## bare α-quartz SiO2(0001), closed by siloxane bridges, etch step (*O)3SiF + HF(g) + HF(g) → (*O)2SiF2 + *OH + HF(g) (HF breaking the Si-O back bond, with a second HF as the proton's relay; once the site has reacted with 1 HF), 1.44 nm² cell
r²SCAN+rVV10 results
ZPE correction to Ea (adsorbed state → TS): -0.09 eV
ΔE_ZPE of the transition state vs. separated reactants: 0.07 eV
ZPVE correction to ΔE_coads of the two molecules in the pre-reaction state: 0.16 eV
vibrational zero-point energy of the separated products relative to that of the separated reactants: 0.08 eV

## 4H-silicon carbide (space group P63mc, hexagonal), complex of an O substitutional on C and an interstitial H atom (O_C–H_i), quasi-cubic (k) C site, total magnetic moment 1 μB for q = 0 and 0 μB for q = -1, metastable configuration for q = 0
HSE06 + one-dimensional multiphonon theory results
remark: one vibration describes it poorly; such values missed their lab check badly, and real capture can be far faster
direct non-radiative multiphonon capture cross-section for electrons at 300 K, defect initially in charge state 0: 6.7e-18 cm²
direct non-radiative multiphonon capture cross-section for electrons at 150 K, defect initially in charge state 0: 1.2e-21 cm²
direct non-radiative multiphonon capture cross-section for electrons at 450 K, defect initially in charge state 0: 1.3e-16 cm²
electron capture coefficient Cn at 300 K by direct multiphonon capture, initial charge state 0: 1.3e-10 cm³/s
thermal activation energy of σn near 300 K, electron capture at q = 0: 0.23 eV

## metal-insulator-metal stack (monoclinic HfO2(001), Ti3AlC(001) electrodes), Ti atom (bonded to 2 C at 2.02 Å, 1 O at 2.05 Å and 2 Al at 2.83 to 2.91 Å; bonded to the added O; 2.2 Å into the electrode from the electrode's other outer plane) at interstitial O (4.1 Å into the electrode from the electrode's outer plane) in a stack
PBEsol ΔSCF on r²SCAN geometries results
remark: atoms' shifts narrowly missed their lab check; one small model of the interface; the stack's own moments are left out
Ti 2p chemical shift relative to the same atom in the absence of the defect: 0.27 eV
ΔEB^initial(Ti 2p) vs. the same atom without the defect: 0.23 eV
final-state relaxation contribution to the Ti 2p BE shift vs. the same atom with no defect: 0.04 eV

## the reaction SiH3Cl* → SiH3* + Cl* on Si-terminated tetragonal MoSi2(112) precovered with 16.9 F per nm², 1.24 nm² cell
harmonic transition-state theory on RPBE//rev-vdW-DF2 results
remark: the layer has a lower arrangement that the search missed; the surface itself rearranges; may include a further rebuilding of the surface
log₁₀ of the reaction probability per gas-surface collision at 300 °C, without blocking by the layer: -38.6

## OH-terminated α-Al2O3(0001) with 15.3 bridging OH nm⁻², band of the O-H stretch of weakly hydrogen-bonded OH bonded to two Al (the higher in wavenumber of 2 such; 2 modes per cell) at the reacting site after the step Ru(chd)(CO)3 → Ru(chd)(CO)2* + CO (chd = 1,3-cyclohexadiene), supercell cross-section 1.4 nm²
rev-vdW-DF2 results
remark: not checked against measurements; the product may have lower forms
per-cell infrared absorption intensity for light polarized normal to the surface: 54 km/mol

## H-terminated Ge(110) (apart from the reaction site), band of the bend of GeH bonded to three Ge (2 modes per cell) beside the reacting site before the step AsH3(g) → AsH2* + H* (at two bonded surface atoms (bare Ge and bare Ge)), supercell cross-section 1.4 nm²
r²SCAN+rVV10 results
remark: not checked against measurements
per-cell infrared absorption intensity for light polarized normal to the surface: 1.5 km/mol

## amorphous In-Ga-Zn oxide (In:Ga:Zn = 4:1:1), Ga atom (bonded to 5 O; 2.71 Å from the defect) at interstitial H (charge +1; as a hydroxyl; nearest metals Ga at 2.7 Å, Ga at 2.7 Å, In at 2.8 Å, In at 2.8 Å and In at 3.0 Å)
HSE06 on r²SCAN geometries results
remark: such values missed their lab check; a learned potential made the glass; the sign means little, as η is near 1
nuclear quadrupole coupling constant C_Q of ⁷¹Ga: 13.0 MHz

## B diffusion toward the bulk at the Rh(100) surface, boron coverage 1.7 nm⁻², from the most favorable site on the surface to the most favorable one at most 2.15 Å beneath it
BEEF-vdW + harmonic transition-state theory on rescaled rev-vdW-DF2 geometries and vibrations results
remark: not checked against measurements
lg(k/s⁻¹) at 200 °C: 0.9
lg(k/s⁻¹) at 300 °C: 3.1
lg(k/s⁻¹) at 400 °C: 4.6

## WF6(a) → WF5(a) + F(a) on Si-terminated t-WSi2(112) predosed to a coverage of 7.2 H atoms/nm², cell cross-section 1.24 nm^2
harmonic transition-state theory on rev-vdW-DF2 results
remark: this method missed its lab check on clean surfaces' barriers; the layer rearranges into a higher form than its reference, and a lower one may exist; only an estimate, as no saddle converged; may be too fast, as any rise to the separated fragments isn't counted
log10 of the forward rate coefficient in s⁻¹ at 200 °C: 7.3
log10 of the forward rate coefficient in s⁻¹ at 300 °C: 8.1
log10 of the forward rate coefficient in s⁻¹ at 400 °C: 8.7

## gaseous Ge(dmae)2, name: bis(2-dimethylaminoethoxo)germanium
G0W0@ωB97X-D3(BJ)//ωB97X-D3(BJ) results
vertical ionization energy from occupied level 13 (counted from the HOMO, degenerate levels as one): 14.3 eV
vertical ionization energy from occupied level 14 (counted from the HOMO, degenerate levels as one): 14.7 eV
vertical ionization energy from occupied level 15 (counted from the HOMO, degenerate levels as one): 15.2 eV
vertical ionization energy from occupied level 16 (counted from the HOMO, degenerate levels as one): 15.9 eV
vertical ionization energy from occupied level 17 (counted from the HOMO, degenerate levels as one): 16.5 eV
vertical ionization energy from occupied level 18 (counted from the HOMO, degenerate levels as one): 16.8 eV

## amorphous gallium-zinc oxide (1:5 Ga:Zn), Zn atom (with a share of the trapped electrons; neighbours O at 1.96 and 2.00 Å; H at 2.09 Å; nearest metal Zn at 2.46 Å; 1.55 Å from the defect) at an O vacancy holding one H (charge -1; as H on metal; the missing O was bonded to 4 Zn; nearest metals Zn at 1.6 Å, Zn at 1.8 Å, Zn at 2.1 Å, Zn at 2.3 Å and Zn at 3.1 Å)
DFT-r2SCAN results
remark: not checked against measurements; a learned potential made the glass; it may ionize in a larger cell; metals trap two of the electrons, and in HSE06 such forms are almost never as stable as charge +1; without the cell's charged background, about 0.2 eV higher per unit of positive charge; with the core hole its sign may differ
initial-state Zn 1s binding energy relative to the average for zinc in the defect-free film: 0.81 eV
initial-state Zn 1s core-level binding energy shift relative to the same atom in the defect-free structure: 0.77 eV

## ordered Hf0.5Zr0.5O2 (space group Pc, monoclinic), complex of a N substitutional on O and a Ta substitutional on Hf (N_O–Ta_Hf), polar orthorhombic phase, Hf and Zr in alternate (001) planes, charge 0, on the O site with 2 Hf at 2.13 to 2.25 Å and 2 Zr at 2.13 to 2.26 Å, atom: Zr with 6 O at 2.05 to 2.28 Å and 1 N at 2.12 Å, 2.1 Å from the defect
r²SCAN ΔSCF results
remark: such values missed their lab check, which had only other elements
Zr 3d core-level shift (CLS) referenced to the ideal bulk crystal: -0.40 eV
initial-state Zr 3d binding-energy shift with respect to the pristine crystal: -0.28 eV
final-state term of the Zr 3d CLS (referenced to the defect-free bulk): -0.12 eV

## monoclinic zirconia (space group P21/c, monoclinic), Pt substitutional on Zr (Pt_Zr), spin state with total moment 1 μB for defect charge -3 and 0 μB for defect charge -4, metastable form of the defect at charge -4
DFT-r2SCAN results
remark: one charge is never the lowest (negative U); it has rearranged away from the named sites; from an extrapolated curve; such barriers missed their lab check, and real ones can be far lower
Marcus electron-capture barrier, q = -3: 0.19 eV

## bixbyite-phase In2O3(111) after hydroxylation, with 3.4 OH/nm² in bridging positions, surface O atom (bonded to 2 In, and to Hf of the adsorbate; 0.8 Å below the adsorbate-free surface's top heavy atom) beside reacted HfCl4 (split into Cl3Hf (on In and O) and Cl (on In)), surface concentration Γ = 0.56 nm⁻²
r²SCAN ΔSCF on r²SCAN+rVV10 geometries results
remark: its lab check passed, but had no case like this; other products may be lower
O 1s binding energy (referenced to the vacuum level of the adsorbate-free surface, calibrated to one measured line): 534.37 eV
oxygen 1s core-electron binding energy shift (ΔCEBE) from the same level in the substrate: 0.50 eV
initial-state contribution to the O 1s core-level shift relative to the substrate peak: 0.45 eV
final-state relaxation term in BE(O 1s) − BE(substrate O 1s): 0.05 eV

## Si–C bond-breaking reaction of SiF3-CH2CH2SiH3 (a cluster modeling SiC or SiCO) with OH⁻ in water, 1 M etchant, 3 more waters treated explicitly, associative channel
PBE0-D3(BJ)/SMD//B3LYP-D4 results
remark: this method missed its lab check
Gibbs free energy of the reactant complex relative to the separated reactants at 25 °C: 34.3 kJ/mol
Gibbs free energy of the intermediate (adduct) relative to the separated reactants at 25 °C: -42.0 kJ/mol
relative free energy of the second TS (reference: separated reactants), Si–O bond forming and Si–C bond breaking with transfer of H, 25 °C: 96.0 kJ/mol
relative Gibbs energy of the post-reaction complex (25 °C, separated reactants as zero): -139.0 kJ/mol

## the reaction MoH2Cp2* → MoH2(cyclo[CCHCHCHCH])(Cp)* + H* on Mo(321) precovered with 10.8 O per nm², 1.67 nm² cell
RPBE//rev-vdW-DF2 results
remark: the barrier may be too low, as DFT didn't follow the whole path; the path may rise further; only an estimate, as no saddle converged
transition-state level on the energy profile, with the gas-phase reactant as zero: 1.41 eV

## initially bare W(110), then modified (added Cl: 1.2 per nm²), recoil ejection of WCl from the surface, kick along the outward normal to the group WCl as a whole with ligands that it shared with its neighbours, which has 10 W-W and 2 Cl-W bonds to the surface and whose W lies 1.91 Å below the highest atom, 0.85 nm² cell at 0 K, one trajectory after a recoil of 11.95 eV
r²SCAN molecular dynamics results
outward normal displacement Δz of WCl at 175.95 fs: 3.50 Å
outward normal displacement Δz of WCl at 242.75 fs: 4.00 Å
outward normal displacement Δz of WCl at 349.92 fs: 4.50 Å

## amorphous indium-gallium oxide (3:1 In:Ga), Ga atom (bonded to 4 O; 3.00 Å from the defect) at interstitial H (charge +1; as a hydroxyl; nearest metals Ga at 2.5 Å, In at 2.5 Å, Ga at 2.7 Å, In at 2.7 Å and Ga at 3.0 Å)
LAK on r²SCAN geometries results
remark: such values missed their lab check; a learned potential made the glass; includes a lasting rearrangement of the glass
nuclear quadrupole coupling constant C_Q of ⁷¹Ga: 12.3 MHz

## Pca2_1 Hf0.5Zr0.5O2(001) ferroelectric capacitor with Si-terminated MoSi2(001) electrodes under short-circuit boundary conditions, 8 cation planes thick, ordered alloy, tetragonal MoSi2 strained to fit the film, abrupt single-domain model, polarization counted from cubic fluorite
RPBE on r²SCAN+rVV10 geometries results
remark: not checked against measurements
through-thickness electric field in the film (positive along P, negative against it): 5.4 MV/cm

## pristine copper (111) substrate, C atom (bonded to 2 H, O and C; one of 3 alike) of intact adsorbed (3-aminopropyl)triethoxysilane, surface concentration Γ = 0.67 nm⁻²
r²SCAN+rVV10 results
r(C-H): 1.10 Å
r(C-O): 1.43 Å
length of the C–C bond: 1.51 Å
height relative to the topmost heavy atom of the surface before adsorption: 3.2 Å

## BAs (space group F-43m), Ca on B's site at the coherent twin boundary on (111), a rotation twin, charge -1
HSE06 on r²SCAN geometries (VASP) results
remark: not checked against measurements; a lower structure may be missing; uncertain by about 0.005 eV from the potential step across the fault
dopant segregation energy at the site closest to the fault plane, taken from the side of the polar fault with the lower dopant energy, negative values meaning segregation is favored: -0.089 eV
dopant segregation energy at the most favorable site near the fault, taken from the side of the polar fault with the lower dopant energy, negative values meaning segregation is favored: -0.586 eV

## amorphous indium-zinc oxide (1:2 In:Zn), O atom (bonded to 3 In and 1 Zn; 2.64 Å from the defect) at interstitial H (charge -1; as H on metal; nearest metals Zn at 1.6 Å, In at 1.8 Å, Zn at 2.4 Å, Zn at 2.9 Å and Zn at 3.1 Å)
LAK on r²SCAN geometries results
remark: such values missed their lab check; a learned potential made the glass; usually not the lowest form at this charge
nuclear quadrupole coupling constant C_Q of ¹⁷O: 1.81 MHz

## 2-atom Bi nanocluster on bare Si-Co-Si-terminated CoSi2(111), most favorable lying-down configuration
r²SCAN+rVV10 results
shortest Bi-Bi bond length in the cluster: 3.17 Å
shortest interatomic distance to Co in the surface: 2.69 Å
net Bader charge of the cluster: 0.40 e
net Hirshfeld spin moment of the cluster: 0.0 μ_B
cluster–support adhesion energy, E_adh (gas-phase cluster fixed in the adsorbed geometry as reference, positive for binding): 5.29 eV

## gas-phase reaction Zr(OMe)3(SMe) → Zr(OMe)3 + SMe
a collision-limit estimate on ωB97M(2)//PBE0-D3(BJ) results
remark: not checked against measurements
log₁₀ of the upper-bound high-pressure-limit rate coefficient in s⁻¹ at 400 °C: -8.4

## amorphous gallium-zinc oxide (1:1 Ga:Zn), O atom (bonded to 2 Ga and 1 Zn; 3.68 Å from the defect) at an O vacancy (charge +2; the missing O was bonded to 2 Ga and 1 Zn; nearest metals Ga at 1.9 Å, Zn at 2.0 Å, Ga at 2.7 Å, Ga at 3.3 Å and Zn at 3.4 Å)
HSE06 on r²SCAN geometries results
remark: such values missed their lab check; a learned potential made the glass; the sign means little, as η is near 1
nuclear quadrupole coupling constant C_Q of ¹⁷O: 5.02 MHz

## hydroxylated monoclinic HfO2(001), with 7.6 bridging OH per nm², reaction O-H* + AlCl3 → O-AlCl2* + HCl (first ligand exchange), 1.06 nm² cell
r²SCAN+rVV10 results
remark: not checked against measurements
ΔE_ads before reaction (negative if bound): -2.92 eV
E(separated products) − E(separated reactants): -1.96 eV
reaction energy at the most stable site found, from separated reactants to separated products: -2.45 eV
ΔE_rxn from the separated reactants to the adsorbed products, prior to desorption: -2.50 eV
desorption energy E_des (gaseous product): 0.55 eV

## amorphous indium-gallium oxide (1:1 In:Ga), O atom (neighbours In at 2.15 Å (which has 5 O), In at 2.15 Å (6 O), In at 2.15 Å (5 O)), quenched, defect-free, sample ID 6, 1 eV broadening applied, energy calibrant: measured ZnO peak
r²SCAN with half a core hole results
remark: not checked against measurements; a learned potential made the glass
oxygen K-edge photoabsorption cross section at peak 1 of 3: 1.30 Mb
cross section at the 2nd of 3 maxima in the O K-edge NEXAFS: 1.06 Mb
O K-edge XANES peak cross-section (peak 3 of 3): 0.81 Mb

## bare tetragonal W2N(001), of the β-Mo2N type, etch step HF(g) → F (on 1 W) + H (on 1 N) (HF splitting its H-F bond, starting over W and N), 1.46 nm^2 surface supercell
r²SCAN+rVV10 results
remark: the surface is metastable, as it has a lower form
ZPVE correction to the saddle-point energy relative to isolated reactants: -0.04 eV
change in zero-point energy from the separated reactants to the product: 0.12 eV

## Tb-doped tetragonal (P42/nmc) Hf0.5Zr0.5O2 with Tb on 6.25% of cation sites and compensating vacancies on 1.56% of O sites, zero pressure, one Hf15Zr15Tb2O63 SQS
r²SCAN+rVV10 results
remark: not checked against measurements
bulk modulus K (VRH): 199 GPa
polycrystalline shear modulus in the Hill approximation: 70 GPa

## AlZr3 (space group Pm-3m, cubic), randomly distributed Al_Zr substitutional defects, 8% of Zr sites, equivalent to 5.8 per 100 total lattice sites, no thermal vibrations, isotropic average
r²SCAN + Kubo-Greenwood on PBEsol geometries results
residual resistivity ρ0: 119 micro-ohm cm
residual electrical resistivity normalized by defect concentration: 21 μΩ cm per % of sites

## pristine Ir(111) slab, band of the symmetric C-H stretch of CH2 bonded to C and Zn (one mode per cell) at the reacting site before the step ZnEt* → Zn* + Et* (earlier: ZnEt2 dissociates at its bond to Et), supercell cross-section 1.0 nm²
r²SCAN+rVV10 results
remark: noisy force constants
longitudinal interatomic force constant (Cartesian IFC) of the bond: 29.6 eV/Å²

## calcium fluoride (CaF2) (space group Fm-3m, cubic), complex of a La substitutional on Ca and a Na substitutional on Ca (La_Ca–Na_Ca), charge-state-specific ground-state geometry
DD-r²SCAN results
remark: not checked against measurements
relaxation volume at charge -1, Fermi level at the top of the valence band: 15.4 Å^3
relaxation volume (charge state -1, electron reservoir at the CBM): 4.1 Å^3